a 5-atom Pd cluster on monolayer 1T-HfS2, lowest heaped or upright form by r²SCAN+rVV10 => minimum intra-cluster Pd-Pd bond length 2.61 Å, distance to the nearest surface S atom 2.29 Å, Bader charge transfer from the cluster to the support (positive when the cluster loses electrons) 0.03 e, μ_spin(cluster), Hirshfeld 0.0 Bohr magnetons, binding energy of the cluster to the surface, relative to the free cluster in the same frozen geometry (positive if bound) 7.97 eV